Relaxed structures from a DFT study of these cases:
- an O vacancy with added F near the interface of amorphous Al2O3 on amorphous SiO2
- an O vacancy near the interface of amorphous Al2O3 on amorphous SiO2

They can include metastable forms and reference structures, such as a clean host or a free molecule. Learned potentials proposed many of the starting structures, and made any amorphous part.

A periodic cell (Al52O147Si35, charge +2), relaxed in r2SCAN:
234
Lattice="11 0 0 0 11 0 0 0 24.3453" pbc="T T T"
Al 2.634 8.432 0.003
O 4.459 8.678 0.019
Al 5.238 1.12 0.083
Al 6.24 3.961 0.148
Si 9.101 5.354 0.105
Al 2.471 3.148 0.236
O 3.06 6.451 0.309
O 1.122 2.041 0.488
O 3.986 2.268 0.494
O 7.766 4.594 0.461
O 2.774 10.325 0.621
Al 1.296 0.274 0.815
O 8.491 8.575 0.822
Al 10.541 2.928 0.862
O 9.244 1.841 1.094
Al 10.081 7.755 1.273
O 9.511 6.117 1.549
Al 4.338 9.843 1.533
O 5.22 0.39 1.706
O 2.08 8.118 1.687
O 5.781 3.741 1.84
O 2.764 3.919 1.886
Al 2.494 6.411 2.043
Al 4.247 3.012 2.202
O 5.765 8.725 2.255
O 10.956 3.62 2.436
Al 7.512 9.121 2.353
Al 8.561 1.283 2.543
O 10.675 8.641 2.583
O 7.552 10.845 2.605
O 1.031 10.92 2.578
Al 10.225 5.192 2.915
O 1.147 5.681 2.886
Al 1.386 9.173 2.907
Al 6.965 3.959 3.225
O 3.587 9.6 3.218
Al 5.974 0.882 3.297
Al 1.543 3.911 3.288
O 7.208 2.175 3.371
O 3.625 6.761 3.487
O 8.622 4.489 3.569
Al 4.813 8.098 3.616
O 8.358 8.3 3.635
O 4.422 2.086 3.687
O 9.744 1.385 3.838
Al 0.463 0.962 3.92
O 1.693 2.213 3.962
O 5.938 4.9 4.214
Al 10.228 8.033 4.243
O 10.076 6.303 4.272
O 1.068 8.494 4.511
O 2.822 4.293 4.607
O 5.514 10.932 4.731
Al 3.843 10.438 4.779
Al 3.161 2.483 5.043
O 5.892 8.157 4.997
Al 3.175 5.94 5.064
Al 9.335 2.417 5.259
O 10.74 3.449 5.328
Al 8.938 5.289 5.258
Al 7.739 8.324 5.302
O 0.271 10.91 5.375
O 2.912 0.636 5.614
O 3.464 8.923 5.634
Al 6.123 5.658 5.715
O 7.922 10.126 5.717
O 7.682 6.518 5.853
O 9.709 8.534 5.883
O 8.209 3.642 5.962
Al 1.811 8.342 6.058
O 4.557 6.412 6.151
Al 9.613 10.418 6.238
O 2.016 6.626 6.34
Al 6.475 10.911 6.282
Al 1.518 0.133 6.588
O 9.416 1.252 6.565
O 10.042 5.543 6.68
Al 4.72 8.214 6.662
O 3.393 2.965 6.827
O 6.444 1.489 6.895
Al 10.783 3.997 6.96
O 5.931 4.414 7
Al 7.066 3.042 7.182
O 5.866 9.49 7.165
O 1.587 9.529 7.388
O 1.095 1.428 7.657
O 1.334 4.233 7.68
Al 4.334 4.27 7.652
Al 9.75 6.749 7.861
O 9.941 10.479 8.025
Al 1.82 5.868 8.056
Al 10.338 1.275 8.237
Al 2.184 2.749 8.212
O 9.99 3.083 8.299
O 3.945 8.638 8.352
O 3.523 5.639 8.469
O 8.717 8.03 8.51
O 0.383 6.87 8.562
O 8.651 5.622 8.845
Al 5.639 9.386 8.944
O 7.335 3.262 8.982
Al 2.443 9.326 8.99
Al 8.885 9.65 9.147
O 4.343 3.443 9.202
O 7.247 10.217 9.306
Al 8.934 3.96 9.406
Al 7.691 6.958 9.483
O 6.125 7.752 9.649
O 4.996 10.903 9.687
O 1.839 2.684 9.929
Al 5.902 3.538 10.004
O 2.387 10.798 9.95
O 10.768 0.987 10.087
O 1.698 5.383 10.187
Al 3.735 5.161 10.282
O 1.917 8.131 10.274
Al 0.665 6.836 10.356
Al 6.611 0.467 10.493
O 5.622 5.172 10.557
O 9.543 9.783 10.731
O 8.238 1.104 10.822
Al 1.516 1.163 10.792
O 9.759 4.069 10.93
Si 9.615 0.33 11.124
Al 3.982 10.74 11.121
O 5.894 2.241 11.187
O 7.748 6.697 11.198
O 3.979 6.757 11.178
O 10.28 7.187 11.246
Al 1.42 3.881 11.305
Al 5.832 6.856 11.315
Si 2.913 7.894 11.624
O 3.239 4.049 11.735
O 3.652 9.236 11.9
O 5.774 10.795 11.952
O 3.013 0.881 12.082
O 0.87 2.278 12.173
O 7.54 3.862 12.236
Si 9.021 7.005 12.211
Si 9.119 4.202 12.425
O 10.123 0.529 12.647
O 0.828 4.872 12.64
Si 6.403 2.828 12.669
O 1.909 7.27 12.705
O 5.989 7.655 12.869
O 9.189 5.662 13.092
O 8.568 8.205 13.179
Si 10.714 1.899 13.294
Si 3.648 3.927 13.331
O 9.666 3.091 13.424
O 5.255 3.734 13.372
Si 6.053 0.133 13.518
O 6.855 1.561 13.563
Si 1.585 5.911 13.581
Si 3.183 1.014 13.722
Si 7.074 8.321 13.852
O 3.029 2.598 14.034
O 3.017 5.236 14.062
O 4.611 0.427 14.177
O 6.832 9.911 14.177
O 2.107 0.131 14.531
O 0.092 1.637 14.829
O 0.646 6.41 14.778
O 7.123 7.606 15.299
Si 1.025 0.611 15.639
Si 0.009 6.497 16.242
O 0.206 10.392 16.265
O 9.799 5.447 16.487
O 10.431 7.973 16.573
O 1.764 1.393 16.831
Si 6.898 7.771 16.879
O 5.425 7.173 17.204
O 1.18 6.153 17.281
O 7.115 9.366 17.275
Si 10.717 9.338 17.381
O 8.233 1.143 17.683
O 7.838 6.731 17.693
Si 8.869 5.502 17.814
O 3.148 8.05 17.87
O 8.211 3.999 17.956
O 1.398 3.66 18.061
Si 7.958 10.528 18.086
O 3.464 5.454 18.209
Si 4.236 6.899 18.227
O 9.434 9.89 18.187
Si 1.7 2.099 18.259
Si 1.866 5.18 18.341
Si 8.074 2.516 18.611
O 0.804 9.085 18.55
Si 2.345 8.931 18.943
O 3.121 1.973 19.028
O 3.045 10.376 19.022
O 9.784 5.963 19.096
O 0.621 1.299 19.23
O 6.591 2.291 19.264
O 7.138 10.689 19.491
O 1.284 5.536 19.831
O 4.759 7.074 19.771
Si 3.332 0.656 19.943
O 9.141 2.54 19.87
Si 6.359 0.95 20.152
Si 10.783 5.835 20.355
O 2.489 8.189 20.381
O 4.826 0.632 20.471
Si 0.686 1.031 20.84
Si 3.855 7.585 21.01
O 2.245 0.706 21.18
Si 9.757 3.131 21.25
O 10.11 4.682 21.255
O 10.886 7.097 21.399
O 10.724 10.858 21.481
O 6.959 1.21 21.6
O 0.142 2.353 21.596
O 4.647 8.801 21.743
O 3.568 6.434 22.1
O 8.709 2.887 22.475
Si 0.217 7.866 22.752
O 9.642 8.918 22.793
Si 7.776 1.645 22.869
O 1.635 8.577 22.908
Si 10.054 10.592 22.932
O 6.879 8.651 23.075
Si 5.349 9.251 23.096
O 8.652 0.32 23.24
O 2.541 4.269 23.312
Si 3.6 5.479 23.404
O 8.603 6.581 23.427
O 5.392 10.819 23.352
Si 8.291 8.151 23.571
O 5.08 4.904 23.668
O 6.618 2.191 23.963
O 10.302 4.335 24.178
O 10.974 7.287 24.219
O 0.034 10.603 24.178

A periodic cell (Al52O147Si35, charge +1, net moment 1 μB), relaxed in r2SCAN:
234
Lattice="11 0 0 0 11 0 0 0 24.3453" pbc="T T T"
Al 2.432 8.819 0.012
Al 5.327 0.97 0.147
Al 2.532 3.012 0.161
O 4.231 8.738 0.234
Al 6.263 3.843 0.257
O 1.067 2.054 0.369
Si 8.986 5.25 0.367
O 4.065 2.134 0.458
O 3.365 6.111 0.537
O 2.613 10.483 0.639
Al 1.088 0.336 0.815
Al 10.549 2.895 0.893
O 8.261 8.445 0.906
O 9.348 1.71 1.141
O 7.747 4.425 1.083
Al 9.972 7.842 1.181
O 9.613 6.142 1.62
O 1.98 8.096 1.589
O 5.215 0.259 1.784
Al 4.246 9.751 1.767
O 2.692 3.615 1.859
O 5.602 3.803 1.899
Al 2.554 6.456 2.023
Al 4.207 2.845 2.188
Al 7.465 9.093 2.45
O 10.974 3.603 2.462
O 5.725 8.56 2.488
O 10.62 8.636 2.54
O 0.792 10.957 2.54
Al 8.554 1.272 2.571
O 7.549 10.825 2.705
Al 7.122 4.136 2.916
O 1.271 5.628 2.921
Al 1.384 9.243 2.859
Al 10.348 5.214 2.971
O 7.175 2.261 3.217
O 3.189 9.835 3.186
Al 5.986 0.88 3.333
Al 1.594 3.811 3.25
O 3.671 6.72 3.474
O 8.721 4.498 3.639
Al 5.402 7.175 3.564
O 4.456 2.014 3.719
O 8.319 8.245 3.731
Al 0.409 0.947 3.945
O 9.683 1.369 3.917
O 6.213 5.543 3.862
O 1.686 2.138 4.022
Al 10.251 8.023 4.207
O 10.196 6.291 4.349
O 2.866 4.224 4.532
O 1.044 8.509 4.451
Al 3.822 10.322 4.739
O 5.523 10.783 4.682
Al 3.187 2.407 5.044
Al 3.016 5.904 4.966
O 5.972 7.763 5.225
Al 9.356 2.387 5.333
Al 9.09 5.202 5.316
O 10.762 3.412 5.388
O 0.299 10.91 5.416
Al 7.881 8.249 5.453
O 3.453 8.829 5.618
O 3.004 0.576 5.663
Al 6.223 5.825 5.665
O 7.942 10.052 5.84
O 9.777 8.515 5.895
O 8.236 3.607 5.976
O 7.888 6.446 6
Al 1.771 8.354 6.002
O 4.423 6.15 6.129
Al 6.445 10.851 6.25
O 1.923 6.621 6.28
Al 9.661 10.4 6.281
Al 1.579 0.155 6.603
O 9.453 1.218 6.631
O 3.451 3.018 6.735
Al 4.661 8.133 6.665
O 6.436 1.466 6.773
O 5.961 4.439 6.823
O 10.165 5.452 6.757
Al 10.893 3.902 7.035
Al 7.018 3.031 7.105
O 5.789 9.454 7.122
Al 4.293 4.521 7.411
O 1.594 9.521 7.37
O 1.192 1.458 7.69
O 1.439 4.216 7.727
Al 9.724 6.702 7.84
Al 1.772 5.906 7.998
O 10.005 10.438 8.064
Al 10.417 1.248 8.268
Al 2.415 2.782 8.269
O 10.02 3.042 8.345
O 3.924 8.598 8.363
O 3.477 5.776 8.462
O 8.703 8.009 8.491
O 0.356 6.885 8.569
O 8.627 5.594 8.844
O 7.263 3.266 8.903
Al 5.614 9.376 8.898
O 4.221 3.521 9.005
Al 2.419 9.307 8.971
Al 8.868 9.637 9.122
O 7.226 10.228 9.222
Al 8.895 3.918 9.385
Al 7.683 6.941 9.472
O 6.124 7.755 9.623
O 4.972 10.904 9.627
Al 5.779 3.553 9.861
O 2.382 10.78 9.939
O 1.854 2.667 9.953
O 10.778 0.945 10.11
Al 3.653 5.234 10.237
O 1.676 5.388 10.216
O 1.886 8.142 10.281
Al 6.592 0.483 10.407
Al 0.642 6.836 10.352
O 5.552 5.178 10.463
O 8.22 1.126 10.746
O 9.454 9.776 10.735
Al 1.516 1.15 10.794
O 9.771 4.051 10.898
Si 9.575 0.325 11.108
O 5.839 2.276 11.073
Al 3.97 10.738 11.08
O 7.716 6.675 11.189
O 3.958 6.786 11.177
O 10.248 7.18 11.237
Al 1.407 3.864 11.304
Al 5.804 6.858 11.28
Si 2.886 7.917 11.627
O 3.239 4.064 11.693
O 3.625 9.259 11.907
O 5.76 10.819 11.877
O 3.023 0.9 12.044
O 7.543 3.865 12.128
O 0.85 2.246 12.189
Si 8.992 6.985 12.203
Si 9.118 4.184 12.385
O 10.047 0.524 12.639
Si 6.383 2.858 12.55
O 0.832 4.843 12.661
O 1.881 7.272 12.696
O 5.966 7.683 12.824
O 9.176 5.636 13.07
O 8.544 8.173 13.183
Si 10.676 1.873 13.292
O 5.269 3.774 13.292
Si 3.66 3.953 13.282
Si 6.052 0.165 13.44
O 6.841 1.596 13.448
O 9.636 3.077 13.405
Si 1.59 5.906 13.576
Si 3.19 1.038 13.682
Si 7.04 8.349 13.819
O 3.055 2.623 13.995
O 3.045 5.26 14.023
O 4.62 0.446 14.126
O 6.852 9.956 14.089
O 2.109 0.16 14.481
O 0.041 1.579 14.825
O 0.676 6.403 14.785
O 7.013 7.694 15.288
Si 1.033 0.592 15.619
Si 0.025 6.513 16.243
O 0.305 10.324 16.253
O 9.851 5.416 16.464
O 10.374 7.973 16.513
O 1.759 1.389 16.796
Si 6.897 7.851 16.882
O 1.214 6.29 17.3
O 5.435 7.327 17.317
O 7.167 9.431 17.299
Si 10.734 9.3 17.361
O 7.832 6.727 17.57
O 8.256 1.191 17.68
O 1.812 3.78 17.746
Si 8.882 5.531 17.767
O 8.241 4.028 17.987
O 3.288 8.399 18.041
Si 1.898 2.234 18.14
Si 8.022 10.584 18.114
O 9.496 9.952 18.152
Si 1.922 5.279 18.322
O 3.469 5.747 18.381
Si 4.283 7.16 18.398
O 0.759 8.933 18.545
Si 8.075 2.542 18.636
O 3.336 1.904 18.811
O 9.8 6.117 18.977
Si 2.242 8.965 19.127
O 0.788 1.776 19.259
O 6.579 2.293 19.254
O 2.597 10.474 19.516
O 7.283 10.749 19.564
O 1.135 5.278 19.753
O 9.099 2.516 19.924
O 4.831 7.285 19.937
Si 3.349 0.802 19.996
Si 6.375 0.958 20.165
O 4.862 0.471 20.332
Si 10.699 5.834 20.288
O 2.406 7.989 20.415
Si 0.863 1.588 20.883
O 9.703 4.862 21.117
O 2.447 1.388 21.243
Si 3.795 7.582 21.159
Si 9.632 3.285 21.261
O 0.01 6.997 21.334
O 10.997 0.376 21.489
O 0.165 2.861 21.585
O 6.769 1.332 21.665
O 4.332 8.907 21.946
O 10.067 9.172 22.149
O 3.68 6.386 22.22
O 8.623 2.945 22.496
Si 0.126 8.004 22.569
Si 10.2 10.674 22.71
Si 7.778 1.623 22.847
O 1.632 8.478 22.903
O 8.737 0.343 23.008
O 2.709 4.166 23.284
Si 5.177 9.12 23.279
O 6.372 8.054 23.36
Si 3.775 5.366 23.487
O 5.602 10.64 23.475
O 5.287 4.769 23.575
O 8.195 6.233 23.704
Si 7.934 7.852 23.653
O 10.595 7.451 23.994
O 6.718 2.089 24.099
O 10.971 10.567 24.116
O 10.133 4.264 24.249

A periodic cell (Al52O147Si35, charge +1, net moment 1 μB), relaxed in r2SCAN:
234
Lattice="11 0 0 0 11 0 0 0 24.3453" pbc="T T T"
Al 5.222 0.999 0.143
Al 2.482 3.01 0.158
Al 6.177 3.922 0.235
O 4.38 8.801 0.154
O 1.004 2.064 0.339
Si 8.965 5.362 0.309
O 3.282 6.156 0.406
O 2.548 10.568 0.398
O 4.035 2.196 0.517
Al 1.043 0.331 0.761
Al 10.501 2.949 0.837
O 7.664 4.593 0.924
O 8.505 8.594 0.899
O 9.282 1.779 1.075
Al 10.125 7.789 1.3
O 2.117 8.164 1.536
O 9.525 6.17 1.646
O 5.282 0.191 1.718
O 2.639 3.703 1.803
Al 4.523 9.582 1.835
O 5.567 3.94 1.893
Al 2.56 6.462 1.954
Al 4.167 2.986 2.208
O 10.94 3.631 2.404
O 5.889 8.482 2.446
Al 8.554 1.345 2.547
Al 7.606 9.14 2.494
O 0.861 10.926 2.5
O 10.789 8.594 2.61
O 7.598 10.867 2.679
O 1.247 5.67 2.848
Al 7.095 4.206 2.949
Al 1.532 9.248 2.871
Al 10.323 5.225 2.955
O 7.15 2.318 3.13
Al 1.537 3.797 3.21
O 3.353 9.78 3.16
Al 5.973 0.933 3.281
O 3.71 6.693 3.375
O 4.461 2.037 3.648
O 8.732 4.512 3.599
Al 5.452 7.122 3.596
O 8.477 8.306 3.739
Al 0.422 0.907 3.909
O 9.71 1.406 3.874
O 1.687 2.102 3.93
O 6.293 5.561 3.912
O 10.238 6.294 4.334
Al 10.398 8.025 4.294
O 2.81 4.176 4.423
O 1.193 8.562 4.498
O 5.595 10.821 4.631
Al 3.925 10.267 4.77
Al 3.001 5.849 4.87
Al 3.179 2.393 4.994
O 6.045 7.814 5.167
Al 9.428 2.397 5.336
Al 9.11 5.224 5.307
O 10.841 3.419 5.356
Al 7.935 8.259 5.441
O 0.31 10.909 5.397
O 3.021 0.545 5.583
O 3.627 8.787 5.696
Al 6.231 5.947 5.818
O 8.02 10.06 5.819
O 4.404 5.822 5.895
O 8.319 3.637 5.954
O 7.971 6.492 5.983
Al 1.943 8.345 6.042
O 9.855 8.479 5.973
O 1.96 6.604 6.218
Al 6.544 10.938 6.197
Al 9.717 10.405 6.323
Al 1.614 0.161 6.576
O 9.515 1.233 6.632
O 6.539 1.567 6.642
O 3.503 3.003 6.674
O 10.212 5.48 6.73
O 6.079 4.517 6.947
Al 4.861 8.213 6.872
Al 10.952 3.943 7.004
Al 7.103 3.099 7.107
O 5.823 9.684 7.159
Al 4.336 4.567 7.303
O 1.672 9.543 7.364
O 1.253 1.473 7.668
O 1.508 4.237 7.683
Al 9.732 6.811 7.73
Al 1.809 5.934 7.957
O 10.067 10.476 8.095
Al 2.495 2.816 8.244
Al 10.481 1.296 8.274
O 10.076 3.094 8.322
O 3.528 5.857 8.38
O 0.386 6.946 8.496
O 8.715 8.092 8.486
O 4.006 8.784 8.48
O 8.641 5.67 8.776
O 7.335 3.268 8.918
Al 5.68 9.567 8.949
O 4.244 3.592 8.961
Al 2.457 9.398 9.004
Al 8.902 9.7 9.161
O 7.301 10.399 9.25
Al 8.946 4.009 9.341
Al 7.642 7.001 9.397
O 5.036 0.099 9.66
O 6.183 7.967 9.736
Al 5.819 3.636 9.816
O 1.898 2.73 9.928
O 2.418 10.872 9.956
O 10.813 1.021 10.122
O 1.721 5.464 10.142
Al 3.713 5.328 10.161
Al 0.656 6.904 10.271
O 1.901 8.209 10.285
O 5.607 5.281 10.389
Al 6.65 0.629 10.455
Al 1.553 1.234 10.799
O 9.496 9.856 10.769
O 8.272 1.224 10.873
O 9.786 4.135 10.872
Si 9.627 0.401 11.146
O 5.884 2.389 11.08
O 7.759 6.73 11.14
Al 4.017 10.832 11.085
O 3.987 6.846 11.163
O 10.301 7.263 11.211
Al 1.468 3.956 11.256
Al 5.843 6.967 11.273
Si 2.922 7.986 11.616
O 3.284 4.149 11.666
O 3.685 9.324 11.864
O 5.802 10.909 11.903
O 3.049 0.955 12.077
O 0.909 2.357 12.179
O 7.575 3.963 12.178
Si 9.025 7.061 12.15
Si 9.154 4.272 12.365
Si 6.415 2.95 12.566
O 0.875 4.962 12.589
O 10.16 0.594 12.664
O 1.96 7.387 12.753
O 6.001 7.719 12.859
O 9.231 5.728 13.042
O 8.573 8.238 13.158
Si 10.744 1.977 13.285
O 5.291 3.863 13.299
Si 3.683 4.025 13.261
O 9.695 3.171 13.388
Si 6.085 0.235 13.466
O 6.848 1.683 13.48
Si 1.619 5.991 13.55
Si 3.227 1.101 13.707
Si 7.085 8.403 13.824
O 3.094 2.691 13.995
O 3.05 5.313 14.024
O 6.877 10.01 14.115
O 4.65 0.496 14.162
O 2.148 0.232 14.536
O 0.102 1.7 14.831
O 0.67 6.425 14.771
O 7.089 7.737 15.306
Si 1.038 0.667 15.63
Si 0.011 6.518 16.219
O 0.249 10.416 16.254
O 9.799 5.467 16.473
O 10.426 7.998 16.536
O 1.743 1.436 16.853
Si 6.878 7.827 16.89
O 5.422 7.195 17.248
O 1.165 6.176 17.285
O 7.071 9.407 17.365
Si 10.717 9.359 17.351
O 8.21 1.175 17.68
O 7.843 6.769 17.657
Si 8.851 5.522 17.785
O 8.176 4.025 17.928
O 3.138 8.06 17.898
O 1.369 3.686 18.086
O 9.433 9.93 18.148
Si 7.956 10.573 18.127
O 3.447 5.476 18.244
Si 1.655 2.122 18.285
Si 4.23 6.918 18.268
Si 1.846 5.207 18.351
O 0.762 9.045 18.548
Si 8.01 2.55 18.594
Si 2.299 8.912 18.966
O 2.944 10.38 19.023
O 3.066 1.982 19.071
O 9.745 5.949 19.092
O 0.558 1.319 19.239
O 6.502 2.311 19.185
O 7.208 10.781 19.578
O 1.251 5.563 19.835
O 4.739 7.101 19.819
O 9.032 2.568 19.892
Si 3.268 0.642 19.953
Si 6.298 1.013 20.147
Si 10.742 5.825 20.349
O 4.786 0.559 20.401
O 2.457 8.169 20.404
Si 0.609 0.998 20.843
Si 3.801 7.539 21.068
O 2.172 0.682 21.186
Si 9.68 3.128 21.272
O 10.096 4.663 21.256
O 10.81 7.096 21.381
O 10.641 10.801 21.444
O 6.752 1.466 21.603
O 0.034 2.297 21.616
O 4.534 8.749 21.879
O 3.528 6.357 22.116
O 8.642 2.912 22.514
Si 0.137 7.855 22.736
O 9.491 8.858 22.773
Si 7.666 1.684 22.866
O 1.531 8.604 22.878
Si 9.895 10.545 22.866
O 8.49 0.297 23.085
O 2.665 4.114 23.227
O 6.784 8.59 23.217
Si 5.295 9.255 23.179
O 5.415 10.83 23.275
Si 3.69 5.355 23.397
O 5.224 4.817 23.493
O 8.389 6.511 23.61
Si 8.214 8.114 23.681
O 6.616 2.159 24.086
O 10.098 4.349 24.214
O 10.864 7.258 24.181
O 10.805 10.56 24.156
Al 2.521 8.894 24.294

A periodic cell (Al52O147Si35, charge +1, net moment 1 μB), relaxed in r2SCAN:
234
Lattice="11 0 0 0 11 0 0 0 24.3453" pbc="T T T"
Al 2.614 8.483 0.015
Al 5.23 1.014 0.149
O 4.466 8.666 0.136
Al 2.483 3.044 0.18
Al 6.167 3.947 0.231
Si 8.996 5.33 0.287
O 3.065 6.377 0.257
O 1.087 1.993 0.4
O 4.01 2.197 0.529
O 2.701 10.283 0.584
Al 1.211 0.221 0.775
Al 10.527 2.882 0.838
O 7.672 4.584 0.867
O 8.479 8.572 0.908
O 9.258 1.768 1.064
Al 10.083 7.768 1.347
O 9.528 6.125 1.644
O 5.23 0.22 1.726
O 2.105 8.071 1.678
Al 4.288 9.693 1.732
O 2.679 3.825 1.799
O 5.577 3.937 1.894
Al 2.523 6.364 1.992
Al 4.171 3.002 2.228
O 10.948 3.589 2.396
Al 8.537 1.329 2.542
O 5.801 8.514 2.454
Al 7.513 9.13 2.494
O 0.872 10.886 2.497
O 10.756 8.588 2.644
O 7.559 10.864 2.666
O 1.207 5.623 2.911
Al 1.51 9.208 2.93
Al 7.079 4.186 2.976
Al 10.309 5.181 2.965
O 7.136 2.304 3.139
Al 1.525 3.768 3.233
O 3.301 9.788 3.218
Al 5.958 0.91 3.281
O 3.703 6.602 3.37
O 8.724 4.465 3.6
Al 5.424 7.139 3.578
O 4.457 2.045 3.659
O 8.423 8.31 3.736
Al 0.42 0.881 3.89
O 9.708 1.388 3.858
O 1.703 2.064 3.891
O 6.289 5.566 3.907
O 10.179 6.285 4.319
Al 10.361 8.009 4.315
O 2.792 4.138 4.447
O 1.151 8.525 4.545
O 5.582 10.828 4.654
Al 3.921 10.25 4.797
Al 2.987 5.811 4.89
Al 3.177 2.367 5.006
O 6.011 7.803 5.173
Al 9.433 2.393 5.317
O 10.861 3.399 5.338
Al 9.073 5.226 5.309
Al 7.89 8.258 5.439
O 0.299 10.895 5.391
O 3.013 0.536 5.603
O 3.61 8.769 5.72
Al 6.206 5.941 5.81
O 8.008 10.06 5.818
O 4.392 5.785 5.9
O 8.325 3.628 5.954
O 7.942 6.49 5.986
O 9.817 8.445 6
Al 1.932 8.318 6.07
O 1.956 6.576 6.234
Al 6.536 10.941 6.21
Al 9.701 10.406 6.325
Al 1.598 0.145 6.581
O 9.513 1.235 6.62
O 6.539 1.563 6.672
O 3.505 2.983 6.686
O 10.2 5.48 6.711
O 6.082 4.509 6.948
Al 4.851 8.207 6.892
Al 10.948 3.947 6.985
Al 7.11 3.096 7.115
O 5.821 9.676 7.166
Al 4.339 4.549 7.312
O 1.657 9.532 7.378
O 1.244 1.462 7.668
O 1.502 4.225 7.676
Al 9.728 6.842 7.686
Al 1.807 5.916 7.982
O 10.056 10.483 8.094
Al 2.485 2.804 8.24
Al 10.474 1.302 8.27
O 10.074 3.101 8.31
O 3.532 5.848 8.385
O 0.38 6.95 8.48
O 8.713 8.103 8.489
O 4 8.789 8.496
O 8.645 5.683 8.757
O 7.343 3.275 8.925
O 4.25 3.588 8.97
Al 2.449 9.4 9.014
Al 5.677 9.57 8.958
Al 8.898 9.706 9.167
Al 8.951 4.027 9.329
O 7.296 10.403 9.259
Al 7.648 7.005 9.392
O 5.031 0.104 9.665
O 6.182 7.965 9.733
Al 5.826 3.638 9.819
O 1.895 2.732 9.925
O 2.41 10.876 9.96
O 10.805 1.032 10.121
O 1.709 5.467 10.121
Al 3.72 5.324 10.161
Al 0.642 6.91 10.254
O 1.892 8.208 10.289
O 5.608 5.281 10.395
Al 6.645 0.634 10.462
Al 1.546 1.24 10.799
O 9.5 9.864 10.772
O 8.266 1.226 10.887
O 9.779 4.146 10.867
O 5.883 2.392 11.085
O 7.759 6.729 11.134
Al 4.01 10.836 11.087
Si 9.624 0.408 11.151
Al 1.461 3.964 11.247
O 3.982 6.846 11.163
O 10.299 7.27 11.207
Al 5.842 6.967 11.269
Si 2.917 7.985 11.618
O 3.275 4.157 11.664
O 3.681 9.324 11.86
O 5.794 10.913 11.909
O 3.043 0.958 12.08
Si 9.024 7.068 12.143
O 0.906 2.37 12.174
O 7.568 3.97 12.184
Si 9.148 4.282 12.361
Si 6.41 2.955 12.571
O 0.87 4.978 12.575
O 10.166 0.604 12.667
O 1.962 7.397 12.766
O 6.002 7.722 12.854
O 9.227 5.737 13.04
O 8.574 8.252 13.142
Si 10.744 1.992 13.283
O 5.283 3.869 13.298
Si 3.675 4.029 13.259
O 9.692 3.182 13.383
Si 6.08 0.239 13.47
O 6.841 1.688 13.487
Si 1.61 5.997 13.549
Si 3.224 1.105 13.709
Si 7.089 8.408 13.814
O 3.089 2.695 13.995
O 3.037 5.313 14.026
O 6.872 10.012 14.117
O 4.645 0.499 14.168
O 2.144 0.24 14.541
O 0.108 1.726 14.829
O 0.653 6.421 14.77
O 7.116 7.731 15.291
Si 1.035 0.687 15.629
Si -0.001 6.532 16.219
O 0.233 10.441 16.244
O 9.789 5.484 16.492
O 10.421 8.017 16.529
O 1.741 1.45 16.857
Si 6.879 7.833 16.871
O 5.413 7.21 17.197
O 1.154 6.202 17.286
O 7.07 9.417 17.334
Si 10.711 9.38 17.34
O 8.194 1.19 17.683
O 7.828 6.781 17.669
Si 8.843 5.54 17.807
O 3.134 8.093 17.866
O 8.172 4.04 17.956
O 1.371 3.708 18.083
O 9.425 9.946 18.139
Si 7.944 10.579 18.109
O 3.441 5.505 18.225
Si 4.225 6.947 18.227
Si 1.66 2.144 18.285
Si 1.841 5.231 18.346
O 0.767 9.083 18.533
Si 8.013 2.558 18.611
Si 2.306 8.947 18.941
O 2.961 10.412 19.008
O 3.071 2.01 19.073
O 9.735 5.974 19.114
O 0.565 1.346 19.244
O 6.52 2.32 19.24
O 7.182 10.764 19.552
O 1.251 5.586 19.833
O 4.751 7.138 19.768
O 9.055 2.564 19.893
Si 3.275 0.667 19.951
Si 6.31 0.997 20.165
O 4.785 0.591 20.427
Si 10.745 5.838 20.363
O 2.47 8.208 20.38
Si 0.613 1.004 20.842
Si 3.82 7.569 21.023
O 2.179 0.699 21.185
Si 9.686 3.128 21.277
O 10.116 4.658 21.257
O 10.82 7.086 21.422
O 10.658 10.79 21.422
O 6.807 1.363 21.63
O 0.027 2.283 21.644
O 4.577 8.739 21.856
O 3.537 6.345 22.029
O 8.622 2.932 22.502
Si 0.163 7.84 22.781
O 9.547 8.867 22.808
Si 7.701 1.673 22.889
O 1.6 8.509 22.919
Si 9.965 10.551 22.875
O 8.575 0.319 23.139
O 6.84 8.605 23.155
Si 5.322 9.22 23.18
O 2.611 4.162 23.254
O 5.394 10.8 23.322
Si 3.617 5.42 23.358
O 5.133 4.894 23.599
O 8.441 6.504 23.591
Si 8.242 8.108 23.676
O 6.601 2.175 24.066
O 10.96 10.569 24.102
O 10.136 4.303 24.219
O 10.877 7.274 24.239
